YUBi2 (space group P4/mmm) was studied in PBEsol+SOC (remark: doubtful), where its E$_{mix}$ (ref. UBi and YBi, both Fm-3m) equals -1.718 meV per atom.